formula	symmetry	functional	remark	E_f [eV atom⁻¹]
Pt3W	P63/mmc, no. 194	MACE-MPA-0 (machine-learned potential)	-	-0.23
Ga2Se5	I4/m, no. 87	r²SCAN	-	-0.46
AgAsO3	C2/m, no. 12	r²SCAN	doubtful: it includes the strain energy of another functional's geometry	-1.02
Rh3MnHf4	P4/mmm, no. 123	PBEsol	-	-0.69
SnKH	Ama2, no. 40	r²SCAN	-	-0.25
AuCu4Mg2Zn2	Imm2	PBEsol	-	-0.12
Sr4BiP2	I-42d	r²SCAN	-	-1.13
AlWO4	C2/m, no. 12	SOGGA	-	-2.51
Cs6Ag3AuI2	C2	WC	doubtful: it includes the strain energy of another functional's geometry	-0.46
Cd4OSe3	Pmn21, no. 31	r²SCAN	-	-0.83
GaIn9Mg2	P4/mmm, no. 123	HSE06	-	-0.02
TiRhCu	I4mm	HSE06	doubtful: it includes the strain energy of another functional's geometry	-0.61